- monoclinic GaAlO3 [#8], neutral O monovacancy (VO) (site 1 of 9), 30-atom cell, chemical potentials of the pure elements: HSE06 formation energy 5.02 eV
- tetragonal TiTa4W5 [#123], (110) surface plane, 9.0 Å thick film: GAM (remark: doubtful: it includes the strain energy of another functional's geometry) surface energy 3.41 J/m2
- CaCu2S2 [P-3m1], (11-20) surface, 11.5 Å film: r²SCAN+D4 ionization potential 3.99 eV
- NpAu2Si2 [I4/mmm]: PBEsol+D3(BJ)-ATM density of states within about 0.4 eV of the Fermi level 1.491 states/eV per atom, spin polarisation near the Fermi level 81.45 %, largest spin moment on one atom 3.661 μB